First-principles data

| formula | symmetry | theory | remark | lowest optical-branch frequency at the BZ center (negative for an imaginary mode) [cm-1] |
|---|---|---|---|---|
| Ca₆Mg₂N | Fm3̄m | DFT (PBEsol) | - | 49.67 |
| Ti5Zn4Al | P4/mmm | PET-OMat-S (machine-learned potential) | - | 66.49 |
| Sr2P | Fd-3m | DFT (PBEsol) | - | 56.95 |
| Ir₈Co | I4/mmm | r2SCAN meta-GGA | - | 115.3 |
| Mn₃Pt₂Ni₅ | Pmmm | DFT (PBEsol) | - | 55.45 |
| VZrCN | R-3m | DFT (PBEsol) | - | 98.34 |
| Mg₂GeSi₂O₈ | C2/m | rigid-ion Morse (force field) | - | 99.18 |
| Na₄AgI₅ | R3̄m | DFT (PBEsol) | - | 27.43 |
| ordered BeHg₀.₅Zn₀.₅Te₂ | P3m1 | PET-MAD-S 1.6 (machine-learned potential) | - | 26.54 |
| Sr₂Ga₃ | Cmcm | MACE-MPA-0 (machine-learned potential) | - | 47.51 |
| MgZn₂Se₃ | I4̄m2 | PET-OMat-S (machine-learned potential) | - | 62.86 |
| Sc₃Zn₂Ga | P4/mmm | DFT (PBEsol) | - | 110.8 |
| Fe₄Pt₃Pd₂ | C2/m | SevenNet-l3i5 (machine-learned potential) | doubtful: it relaxed to a cell whose proportions differ from the given one's by over 8% | 49.71 |
| TiV₅ | C2/m | PET-OMat-S (machine-learned potential) | - | 136.7 |
| CaZr5N6 | C2/m | DFT (PBEsol) | - | 155.4 |
| V4AlC2P | P-6m2 | DFT (PBEsol) | - | 140.2 |